{"formula": "zinc-blende InP", "sg": "F-43m", "case": "Al on In's site, neutral", "xc": "r2SCAN meta-GGA", "Al off-centering distance d_off [angstrom]": 0.00}